{"formula": "Lu-Sc-V-Fe compound LuScVFe3", "sg": "No. 36", "xc": "r2SCAN meta-GGA", "enthalpy of formation [eV/atom]": -0.1}
{"formula": "CrNi2Ga2", "sg": "P-3m1", "xc": "r2SCAN meta-GGA", "total magnetic moment per atom [μ_B/atom]": 0.0}
{"formula": "strontium bismuth ruthenium oxide Sr2Bi3RuO12", "sg": "No. 12", "xc": "r2SCAN meta-GGA", "K_0 [GPa]": 86}
{"formula": "Sb4S3", "sg": "No. 166", "xc": "r²SCAN+rVV10", "shear modulus G [GPa]": 20, "Young's modulus of elasticity [GPa]": 51}
{"formula": "manganese vanadium fluoride MnVF4", "sg": "No. 65", "case": "(010) surface", "xc": "r²SCAN+U", "E_surf [J m⁻²]": 0.8}
{"formula": "CF4 phase II", "xc": "optB86b-vdW", "total magnetic moment per atom [μ_B/atom]": 0.0}
{"formula": "calcite-type SrCO3", "sg": "R-3c", "xc": "r2SCAN meta-GGA", "total magnetic moment per atom [μ_B/atom]": 0.0}
{"formula": "Sc-Ta-Mn compound ScTaMn4", "sg": "No. 160", "case": "double counting: fixed, bands: pbesol, kelvin: 600", "xc": "PBEsol+DMFT at 600 K with a fixed double counting, paramagnetic", "calculated paramagnetic-phase band gap from dynamical mean-field theory [eV]": 0.0, "effective mass enhancement from dynamical mean-field theory": 2.42, "γ per formula unit (DMFT) [mJ/(mol K²)]": 74.4, "largest PM-state long-lived site magnetic moment along one axis calculated with DMFT [μB]": 1.29, "maximum instantaneous local moment along a single axis (DMFT) [μB]": 2.43}
{"formula": "TaSiO4", "sg": "No. 51", "xc": "r2SCAN meta-GGA", "enthalpy of formation [eV/atom]": -2.8}
{"formula": "strontium magnesium indium oxide SrMgIn2O5", "sg": "No. 11", "xc": "r2SCAN meta-GGA", "total magnetic moment per atom [μ_B/atom]": 0.0}
{"formula": "yttrium niobium sulfide Y2NbS5", "sg": "No. 1", "xc": "r²SCAN+rVV10", "volumetric mass density [g/cm³]": 4.53, "energy relative to the most stable decomposition products [meV atom⁻¹]": 46, "cohesive energy [eV/atom]": 5.79, "electronic density of states at the Fermi level N(E_F) [per eV per atom]": 0.05}
{"formula": "zirconium titanium chromium germanide ZrTiCr2Ge2", "sg": "No. 11", "case": "plane: (0 0 1), along: 1 0 0", "xc": "r2SCAN meta-GGA", "ideal shear stress τ_max [GPa]": 11.4, "shear strain γ at the maximum of the stress–strain curve [%]": 28}